Task: estimate the DFT (PBEsol) result for the (11-20) surface plane of WC-type molybdenum phosphide (film thickness 4.8 Å).
Answer: surface formation energy 2.56 J/m^2

Task: estimate the r2SCAN+rVV10 result for a neutral vacant manganese site in manganese sulfide (space group R-3m) (S-rich limit, 28-atom supercell) (remark: doubtful: it includes the strain energy of another functional's geometry).
Answer: formation enthalpy 0.30 eV

Task: estimate the r2SCAN meta-GGA result for the gallium indium aluminum nitride GaInAlN3 (space group C2/m).
Answer: theoretical bandgap energy 2.03 eV

Task: estimate the r2SCAN meta-GGA result for the Au-Ga-Al compound AuGaAl (space group P4mm).
Answer: N(E) within ~0.2 eV of E_F 0.258 states/eV per atom and mean Fermi velocity ⟨v_F⟩ 9.703 10⁵ m/s

Q: What does DFT (PBE) give for the (010) surface plane of Si3Ge2Sn (space group Imm2) (6.0 Å film with H-terminated surfaces)?
A: The ionization energy is 4.32 eV.

Q: What does PET-OMat-S (machine-learned potential) give for Ir2AlSi2 (space group P-3m1)?
A: The atomic volume is 15.0 Å³/atom.

Q: What does DFT (PBEsol) give for the (11-20) surface plane of Y-Ag-Hg-In compound Y4AgHg2In (space group R-3m) (film thickness 7.8 Å)?
A: The surface formation energy is 1.03 J/m^2.

Q: What does DFT (PBE) give for the Ti-W compound TiW (space group Cmmm)?
A: The N(E) within ~0.4 eV of E_F is 1.196 states/eV per atom.

Q: What does PET-MAD-S 1.6 (machine-learned potential) give for PtPdGeSi (space group Pmn21)?
A: The incompressibility is 146 GPa.

Task: estimate the PBE0@PBE result for the (100) surface plane of potassium trisulfide (space group Cmc21) (film thickness 14.7 Å).
Answer: theoretical bandgap energy 3.09 eV

Q: What does DFT (PBE) give for the (0001) surface plane of ω-zirconium (space group P6/mmm) (film thickness 8.3 Å)?
A: The N(E) within ~0.2 eV of E_F is 1.351 states/eV per atom.

Q: What does DFT (PBE) give for the (010) surface plane of hafnium tungsten oxide HfWO4 (space group Cmmm) (film thickness 3.5 Å)?
A: The vacuum work function is 4.71 eV.

Q: What does PBEsol+U give for the (100) surface of TiSiO4 (space group Cmmm) (9.4 Å film)?
A: The ionization energy is 7.56 eV.

Q: What does DFT (PBE) give for the (111) surface plane of γ′-TiCo3 (film thickness 4.1 Å) (remark: doubtful)?
A: The net magnetic moment μ is 0.72 μB/atom.

Task: estimate the optB86b-vdW result for a neutral sulfur-on-tin antisite in titanium tin sulfide TiSnS4 (space group P-3m1) (24-atom host supercell).
Answer: theoretical largest energy gap near the Fermi level 0.303 eV and theoretical electronic gap between occupied and empty levels 0.303 eV

Task: estimate the LAK result for SrCa2AsBr3 (space group P4/mmm).
Answer: hole effective mass (harmonic mean over directions) 0.414 m0 and ΔH_mix relative to Ca3AsBr3 (Pm-3m) and Sr3AsBr3 (Pm-3m) 20.29 meV per atom

Task: estimate the r2SCAN meta-GGA result for oxygen-site chlorine in scandium yttrium oxide ScYO3 (space group R3c) (8.33% Cl-doped).
Answer: theoretical largest energy gap near the Fermi level 4.639 eV and theoretical electronic gap between occupied and empty levels 0.000 eV
Experimentally, ScYO3 (phase not stated) has a band gap of 5.8 eV (film, co-sputtered on Ge).

Q: What does vdW-DF-cx give for the (11-20) surface plane of Al-Cu compound AlCu (space group P-6m2) (film thickness 4.1 Å)?
A: The N(E) within ~0.2 eV of E_F is 0.432 states/eV per atom.

Task: estimate the DFT (PBE) result for silver-site mercury in silver copper bromide AgCuBr2 (space group R3m) (on 1 of 7 sublattice sites).
Answer: net spin magnetization integrated over the cell 0.923 μ_B and largest atomic spin magnetic moment 0.122 μ_B

Q: What does vdW-DF give for the (010) surface plane of InGa2P2As (space group Cm) (film thickness 4.0 Å) (remark: doubtful: it includes the strain energy of another functional's geometry)?
A: The surface formation energy is 0.53 J/m^2.

Task: estimate the MACE-MPA-0 (machine-learned potential) result for a neutral vacant phosphorus site in CdSnPAs (space group R3m) (28-atom supercell, referenced to the pure elements).
Answer: formation enthalpy 0.35 eV

Task: estimate the DFT (PBEsol) result for a neutral vacant oxygen site (site 2 of 3) in Sn3GeO8 (space group Cmmm) (24-atom host supercell).
Answer: average nearest-neighbor outward relaxation at the defect site -0.154 Å and maximum change in position of a host atom 0.610 Å

Q: What does MACE-MPA-0 (machine-learned potential) give for the (0001) surface plane of D024 TiNi3 (film thickness 6.2 Å)?
A: The surface formation energy is 1.89 J/m^2.

Q: What does DFT (PBEsol) give for the (010) surface plane of Gd-Y compound GdY5 (space group Amm2) (film thickness 3.6 Å)?
A: The N(E) within ~0.2 eV of E_F is 2.884 states/eV per atom, the spin polarisation near the Fermi level is -48.17 % and the largest atomic spin magnetic moment is 7.329 μ_B.